First-principles data

[PET-MAD (a learned potential)] oxygen on Au(111) at +2% strain: O adsorption energy at 1/4 ML coverage = -0.978 eV, differential O chemisorption energy (1/4 → 1/2 ML) = -0.414 eV, ΔE_ads(O, 1/2 → 1 ML) = 1.24 eV, perpendicular O–substrate stretch at θ = 1/4 ML = 333 cm⁻¹
[r2SCAN (our DFT code, four layers)] atomic oxygen on a -4% strained Pt(111) surface: O adsorption energy at 1/4 ML coverage = -0.827 eV, differential O chemisorption energy (1/4 → 1/2 ML) = -0.696 eV, ΔE_ads(O, 1/2 → 1 ML) = 1.80 eV, change in surface work function upon adsorption of 1/4 ML = 0.11 eV, perpendicular O–substrate stretch at θ = 1/4 ML = 506 cm⁻¹
[the mean of r2SCAN and BEEF-vdW] O/Zn(0001) adsorption system: O adsorption energy at 1/4 ML coverage = -1.78 eV, differential O chemisorption energy (1/4 → 1/2 ML) = -1.34 eV, ΔE_ads(O, 1/2 → 1 ML) = 1.25 eV, change in surface work function upon adsorption of 1/4 ML = 1.45 eV, perpendicular O–substrate stretch at θ = 1/4 ML = 416 cm⁻¹, energy of interchanging the first and second layers of the O-covered surface = 0.00 eV per atom
[the mean of r2SCAN and BEEF-vdW] atomic oxygen on a +7.5% strained Cu(111) surface: O adsorption energy at 1/4 ML coverage = -1.93 eV, differential O chemisorption energy (1/4 → 1/2 ML) = -0.857 eV, ΔE_ads(O, 1/2 → 1 ML) = 0.546 eV, change in surface work function upon adsorption of 1/4 ML = 0.94 eV, energy of interchanging the first and second layers of the O-covered surface = 0.00 eV per atom
[the mean of r2SCAN and BEEF-vdW] chemisorbed oxygen on Ru/Os(0001) capped with one monolayer of Os (-1.3% strain): O adsorption energy at 1/4 ML coverage = -2.51 eV, differential O chemisorption energy (1/4 → 1/2 ML) = -2.08 eV, ΔE_ads(O, 1/2 → 1 ML) = -1.37 eV, change in surface work function upon adsorption of 1/4 ML = 0.02 eV, perpendicular O–substrate stretch at θ = 1/4 ML = 518 cm⁻¹, energy of interchanging the first and second layers of the O-covered surface = -0.11 eV per atom
[PET-MAD (a learned potential)] oxygen on +3%-strained Be_ML/Ni(111): O adsorption energy at 1/4 ML coverage = -5.87 eV, differential O chemisorption energy (1/4 → 1/2 ML) = -5.98 eV, ΔE_ads(O, 1/2 → 1 ML) = -5.94 eV, perpendicular O–substrate stretch at θ = 1/4 ML = 483 cm⁻¹
[PET-MAD (a learned potential)] O adlayer on a monolayer Pd film atop Ru on the Ir(111) substrate: O adsorption energy at 1/4 ML coverage = -1.72 eV, differential O chemisorption energy (1/4 → 1/2 ML) = -1.03 eV, ΔE_ads(O, 1/2 → 1 ML) = 0.189 eV, perpendicular O–substrate stretch at θ = 1/4 ML = 456 cm⁻¹
[r2SCAN (VASP)] oxygen on +1%-strained Re_ML/W(110): O adsorption energy at 1/4 ML coverage = -3.59 eV, change in surface work function upon adsorption of 1/4 ML = 0.29 eV, perpendicular O–substrate stretch at θ = 1/4 ML = 505 cm⁻¹
[BEEF-vdW (Quantum ESPRESSO, free layers: 2, k points: 12, layers: 4)] chemisorbed oxygen on Ir/Pt(111) capped with one monolayer of Pt (-2.5% strain): O adsorption energy at 1/4 ML coverage = -0.74 eV, differential O chemisorption energy (1/4 → 1/2 ML) = -0.176 eV, ΔE_ads(O, 1/2 → 1 ML) = 0.768 eV, perpendicular O–substrate stretch at θ = 1/4 ML = 448 cm⁻¹
[PET-MAD (a learned potential)] atomic oxygen on a +5% strained Re(0001) surface: O adsorption energy at 1/4 ML coverage = -5.24 eV, differential O chemisorption energy (1/4 → 1/2 ML) = -4.97 eV, ΔE_ads(O, 1/2 → 1 ML) = -4.07 eV, perpendicular O–substrate stretch at θ = 1/4 ML = 514 cm⁻¹
[PET-MAD (a learned potential)] chemisorbed oxygen on Cu/Ni(111) capped with one monolayer of Ni (-2% strain): O adsorption energy at 1/4 ML coverage = -3.57 eV, differential O chemisorption energy (1/4 → 1/2 ML) = -2.32 eV, ΔE_ads(O, 1/2 → 1 ML) = -0.47 eV, perpendicular O–substrate stretch at θ = 1/4 ML = 570 cm⁻¹
[PET-MAD (a learned potential)] atomic oxygen on a -4% strained Al(111) surface: O adsorption energy at 1/4 ML coverage = -5.36 eV, differential O chemisorption energy (1/4 → 1/2 ML) = -5.40 eV, ΔE_ads(O, 1/2 → 1 ML) = -5.63 eV, perpendicular O–substrate stretch at θ = 1/4 ML = 438 cm⁻¹
[PET-MAD (a learned potential)] chemisorbed oxygen on Cu/Re(0001) capped with one monolayer of Re (-3% strain): O adsorption energy at 1/4 ML coverage = -5.00 eV, differential O chemisorption energy (1/4 → 1/2 ML) = -4.29 eV, ΔE_ads(O, 1/2 → 1 ML) = -4.03 eV, perpendicular O–substrate stretch at θ = 1/4 ML = 557 cm⁻¹
[the mean of r2SCAN and BEEF-vdW] chemisorbed oxygen on Ru/Ir(111) capped with one monolayer of Ir (-3.8% strain): O adsorption energy at 1/4 ML coverage = -1.24 eV, differential O chemisorption energy (1/4 → 1/2 ML) = -0.856 eV, change in surface work function upon adsorption of 1/4 ML = 0.39 eV, perpendicular O–substrate stretch at θ = 1/4 ML = 516 cm⁻¹, energy of interchanging the first and second layers of the O-covered surface = -0.22 eV per atom
[PET-MAD (a learned potential)] chemisorbed oxygen on Cu/Pt(111) capped with one monolayer of Pt: O adsorption energy at 1/4 ML coverage = -1.94 eV, differential O chemisorption energy (1/4 → 1/2 ML) = -1.12 eV, ΔE_ads(O, 1/2 → 1 ML) = -0.00255 eV, perpendicular O–substrate stretch at θ = 1/4 ML = 453 cm⁻¹
[BEEF-vdW (Quantum ESPRESSO, free layers: 2, layers: 4)] atomic oxygen on a +2% strained Rh(111) surface: O adsorption energy at 1/4 ML coverage = -2.02 eV, perpendicular O–substrate stretch at θ = 1/4 ML = 424 cm⁻¹
[PET-MAD (a learned potential)] oxygen on +3%-strained Mo_ML/W(110): O adsorption energy at 1/4 ML coverage = -4.94 eV, differential O chemisorption energy (1/4 → 1/2 ML) = -4.87 eV, ΔE_ads(O, 1/2 → 1 ML) = -4.29 eV, perpendicular O–substrate stretch at θ = 1/4 ML = 443 cm⁻¹
[BEEF-vdW (Quantum ESPRESSO)] O adsorbed on monolayer Pt on Pd(111): O adsorption energy at 1/4 ML coverage = -1.04 eV, differential O chemisorption energy (1/4 → 1/2 ML) = -0.457 eV, ΔE_ads(O, 1/2 → 1 ML) = 0.533 eV, perpendicular O–substrate stretch at θ = 1/4 ML = 432 cm⁻¹
[PET-MAD (a learned potential)] chemisorbed oxygen on Ag/Pt(111) capped with one monolayer of Pt (+3.5% strain): O adsorption energy at 1/4 ML coverage = -2.56 eV, differential O chemisorption energy (1/4 → 1/2 ML) = -1.61 eV, ΔE_ads(O, 1/2 → 1 ML) = -0.213 eV, perpendicular O–substrate stretch at θ = 1/4 ML = 380 cm⁻¹
[r2SCAN (our DFT code)] chemisorbed oxygen on Rh/Ir(111) capped with one monolayer of Ir: O adsorption energy at 1/4 ML coverage = -1.61 eV, differential O chemisorption energy (1/4 → 1/2 ML) = -1.42 eV, ΔE_ads(O, 1/2 → 1 ML) = -0.58 eV, perpendicular O–substrate stretch at θ = 1/4 ML = 476 cm⁻¹
[BEEF-vdW (Quantum ESPRESSO, free layers: 2, k points: 12, layers: 4)] oxygen on a monolayer of Re on W on V(110) at +3% strain: O adsorption energy at 1/4 ML coverage = -3.18 eV, differential O chemisorption energy (1/4 → 1/2 ML) = -3.04 eV, ΔE_ads(O, 1/2 → 1 ML) = -2.47 eV, change in surface work function upon adsorption of 1/4 ML = 0.19 eV, perpendicular O–substrate stretch at θ = 1/4 ML = 501 cm⁻¹
[PET-MAD (a learned potential)] oxygen on +0.8%-strained Al_ML/Re(0001): O adsorption energy at 1/4 ML coverage = -5.50 eV, differential O chemisorption energy (1/4 → 1/2 ML) = -5.21 eV, ΔE_ads(O, 1/2 → 1 ML) = -6.18 eV, perpendicular O–substrate stretch at θ = 1/4 ML = 374 cm⁻¹
[PET-MAD (a learned potential)] O adsorbed on monolayer Ni on Co(0001): O adsorption energy at 1/4 ML coverage = -3.44 eV, ΔE_ads(O, 1/2 → 1 ML) = -0.591 eV, perpendicular O–substrate stretch at θ = 1/4 ML = 552 cm⁻¹
[the mean of r2SCAN and BEEF-vdW] O adsorbed on monolayer V on W(110): O adsorption energy at 1/4 ML coverage = -5.40 eV, differential O chemisorption energy (1/4 → 1/2 ML) = -4.91 eV, ΔE_ads(O, 1/2 → 1 ML) = -3.99 eV, change in surface work function upon adsorption of 1/4 ML = -0.10 eV, perpendicular O–substrate stretch at θ = 1/4 ML = 480 cm⁻¹, energy of interchanging the first and second layers of the O-covered surface = 0.57 eV per atom